When W_Hf (q = 0) in HfNb₂WN₂ (#99) (24-atom host supercell) is calculated with mBEEF, the mean density of states in a window of roughly ±0.4 eV centred on EF is 0.548 states/eV per atom.
When Sc_Nb (7-fold site) in Nb₅Te₄ (#87) (1/15 substitution) is calculated with r²SCAN, the mean density of states in a window of roughly ±0.4 eV centred on EF is 0.436 states/eV per atom.
When ScZnSn (#62) is calculated with LDA, the mean density of states in a window of roughly ±0.4 eV centred on EF is 0.540 states/eV per atom.
We ran GGA-PBEsol on Va_Zr (q = 0) in MgZr₂Pt₂ (#127) (30-atom host supercell) and found that its mean density of states in a window of roughly ±0.4 eV centred on EF is 0.711 states/eV per atom.